Calculated properties

zinc-blende GaAs (F-43m), interstitial Ru, in its lowest form at each charge
functional: HSE06 hybrid DFT
(2+/+) CTL above the VBM: 0.24 eV
pressure coefficient of the (+2/+1) charge transition level with respect to the valence band edge: 2 meV/GPa
pressure derivative of the (+2/+1) level depth below the conduction-band minimum: 116 meV/GPa

an adatom of Au on the Se face on free-standing monolayer WSSe (Janus 2H)
functional: dielectric-dependent range-separated hybrid r²SCAN
remark: such values missed their lab check
(+/0) CTL above the VBM: 0.35 eV
(+/0) CTL below the CBM: 2.41 eV
(+1/0) transition level referenced to vacuum: -5.76 eV
(0/−) CTL above the VBM: 1.97 eV
(0/−) CTL below the CBM: 0.80 eV
(0/-1) transition level referenced to vacuum: -4.15 eV

amorphous Ga2O3 with one O atom replaced by N, O site originally coordinated by three Ga atoms at 1.79, 1.86 and 1.98 Å
functional: HSE06 hybrid DFT
remark: a learned potential made the glass; not checked against measurements, and a related check on crystals missed; one site in one model
(+/−) CTL above the VBM: 1.65 eV

ordered Hf0.5Zr0.5O2 (P-1), boron atom occupying an oxygen lattice site, ordered alloy, Wyckoff position 2i with 1 Hf, 2 Zr and 1 O neighbors at an average distance of 2.20 Å
functional: HSE06 hybrid DFT
remark: an unsure finite-size correction; the host's gap may be too narrow
(5+/3+) CTL above the VBM: 3.21 eV
(5+/3+) CTL below the CBM: 2.24 eV

C (Fd-3m), Hg on C's site, net spin 1 μB at charge -1 and 0 μB at charge -2
functional: HISS
remark: this method missed its lab check
(−/2−) CTL above the VBM: 4.14 eV
(−/2−) CTL below the CBM: 1.87 eV

diamond cubic Si (Fd-3m), Pt on Si's site, in its lowest form at each charge
functional: r2SCAN meta-GGA
remark: the spin is unsure
(0/−) CTL above the VBM: 0.70 eV
pressure coefficient of the (0/-1) charge transition level with respect to the valence band edge: 0 meV/GPa
pressure derivative of the (0/-1) level depth below the conduction-band minimum: -17 meV/GPa
experiment: Si (Fd-3m): defect level above the valence band 0.42 eV (for Pt, acceptor, lower of two levels)

C-doped puckered GeS monolayer, C on the S sublattice, free-standing
functional: dielectric-dependent range-separated hybrid r²SCAN
remark: the defect holds the carrier little better than the perfect sheet does; such values missed their lab check
(−/2−) CTL above the VBM: 3.07 eV
(−/2−) CTL below the CBM: 0.39 eV
(-1/-2) transition level referenced to vacuum: -3.07 eV

Re on Mo's site beside an adatom of H in free-standing monolayer 2H-MoSe2
functional: HSE06 hybrid DFT
remark: the same atoms are lower as another defect; such values missed their lab check
(2+/+) CTL above the VBM: 0.13 eV
(2+/+) CTL below the CBM: 1.84 eV
(+2/+1) transition level referenced to vacuum: -5.59 eV
(+/0) CTL above the VBM: 0.55 eV
(+/0) CTL below the CBM: 1.43 eV
(+1/0) transition level referenced to vacuum: -5.17 eV

hafnon (hafnium orthosilicate), oxygen vacancy, total magnetic moment 0 μB for q = 0 and 1 μB for q = -1
functional: DD-r²SCAN
remark: one charge is never the lowest (negative U)
(0/−) CTL above the VBM: 7.21 eV
(0/−) CTL below the CBM: 1.38 eV

rhombohedral YOF (R-3m), interstitial Cu
functional: DD-RSH-CAM
remark: a lower state may be missing; less sure for a partly filled d or f shell; the host's gap may be too wide; this method missed its lab check
(2+/+) CTL above the VBM: 3.86 eV
(2+/+) CTL below the CBM: 4.67 eV
(+/−) CTL above the VBM: 6.99 eV
(+/−) CTL below the CBM: 1.54 eV

monoclinic hafnia, carbon atom occupying an oxygen lattice site next to a hydrogen interstitial, O sublattice position coordinated by 4 Hf atoms, mean separation 2.20 Å, total spin magnetization 1 μB (charge state 0), 0 μB (charge state -1), metastable state of the 0 defect
functional: DD-r²SCAN
remark: one charge is never the lowest (negative U)
(0/−) CTL above the VBM: 3.13 eV
(0/−) CTL below the CBM: 3.45 eV

boron nitride (F-43m), oxygen atom occupying a nitrogen lattice site, total magnetic moment 0 μB for q = +1 and 1 μB for q = 0
functional: HISS
remark: one charge is never the lowest (negative U); this method missed its lab check
(+/0) CTL above the VBM: 6.06 eV
(+/0) CTL below the CBM: 0.59 eV
experiment: BN (h-BN, P63/mmc): defect level below the conduction band 0.6 eV (for O, donor, O on N site)

γ-indium monoselenide, tungsten interstitial
functional: HSE06 hybrid DFT
remark: a lower state may be missing; spin-orbit coupling matters here, and is left out; less sure for a partly filled d or f shell; a charge may not be stable; this method missed its lab check
(0/−) CTL above the VBM: 1.08 eV
(0/−) CTL below the CBM: 0.07 eV

ordered Ge0.25Si0.75 (P-4m2), molybdenum atom occupying a germanium lattice site, chemically ordered alloy
functional: HSE06 hybrid DFT
remark: less sure for a partly filled d or f shell; a charge may not be stable; this method missed its lab check
(0/−) CTL above the VBM: 0.92 eV
(0/−) CTL below the CBM: 0.00 eV

cubic indium(III) oxide, palladium atom occupying an indium lattice site, at the 8a Wyckoff position with 6 O nearest neighbours, average distance 2.18 Å
functional: DD-RSH-CAM
remark: less sure for a partly filled d or f shell; the host's gap may be too wide
(+/0) CTL above the VBM: 2.72 eV
(+/0) CTL below the CBM: 0.95 eV

zincblende boron arsenide, tantalum atom occupying a boron lattice site
functional: HSE06 hybrid DFT
remark: spin-orbit coupling matters here, and is left out; less sure for a partly filled d or f shell; a charge may not be stable
(2+/+) CTL above the VBM: 0.17 eV
(2+/+) CTL below the CBM: 1.66 eV
(−/2−) CTL above the VBM: 1.70 eV
(−/2−) CTL below the CBM: 0.13 eV

substitutional Cl at the Se site in a freestanding 2H-WSe2 monolayer under a tensile biaxial strain of 4%
functional: rev-vdW-DF2
remark: a shallow level, mostly set by the cell's size; depends on the cell's size; such values missed their lab check
(+/0) CTL above the VBM: 0.72 eV
(+/0) CTL below the CBM: 0.38 eV
(+1/0) transition level referenced to vacuum: -4.71 eV

S monovacancy in free-standing puckered SnS monolayer
functional: rev-vdW-DF2
remark: an unsure charge correction; such values missed their lab check
(−/2−) CTL above the VBM: 1.58 eV
(−/2−) CTL below the CBM: -0.07 eV
(-1/-2) transition level referenced to vacuum: -3.21 eV

cubic Sc2O3 (Ia-3), As on O's site
functional: r²SCAN with HSE06 band edges
remark: the host's gap may be too narrow; this method missed its lab check
(3+/+) CTL above the VBM: 2.59 eV
(3+/+) CTL below the CBM: 3.10 eV
(+/−) CTL above the VBM: 3.49 eV
(+/−) CTL below the CBM: 2.20 eV

germanium-I, substitutional nitrogen next to a hydrogen interstitial, lowest-energy configuration for each charge state
functional: r2SCAN meta-GGA
remark: one charge would lose its carrier to a band
(0/−) CTL above the VBM: 0.44 eV
pressure coefficient of the (0/-1) charge transition level with respect to the valence band edge: 33 meV/GPa
pressure derivative of the (0/-1) level depth below the conduction-band minimum: 14 meV/GPa

wurtzite aluminum nitride (P63mc), platinum atom occupying an aluminum lattice site
functional: r²SCAN with HSE06 band edges
remark: spin-orbit coupling matters here, and is left out; less sure for a partly filled d or f shell; a charge may not be stable; an unsure finite-size correction; the host's gap may be too narrow
(3+/2+) CTL above the VBM: 0.15 eV
(3+/2+) CTL below the CBM: 5.45 eV

rutile stannic oxide, boron atom occupying a tin lattice site
functional: r²SCAN with HSE06 band edges
remark: the host's gap may be too narrow; the carriers probably lie mostly on the host's atoms; this method missed its lab check
(3+/2+) CTL above the VBM: 0.42 eV
(3+/2+) CTL below the CBM: 2.44 eV

zincblende Si0.5Ge0.5 (F-43m), nitrogen atom occupying a silicon lattice site, ordered alloy, ground-state structure in each charge state
functional: HSE06 hybrid DFT
remark: not checked against measurements
(+/0) CTL above the VBM: 0.49 eV
pressure coefficient of the (+1/0) charge transition level with respect to the valence band edge: 3 meV/GPa
pressure derivative of the (+1/0) level depth below the conduction-band minimum: -21 meV/GPa

additional Zn atom in organosilicate glass (SiCOH) with a 25% fraction of CH2 bridging groups, averaged over the lowest-energy site in each cell
functional: HSE06 on r²SCAN geometries
remark: not checked against measurements; the glass is a bond-switching model
(2+/+) CTL above the VBM: 1.99 eV
(+/0) CTL above the VBM: 2.01 eV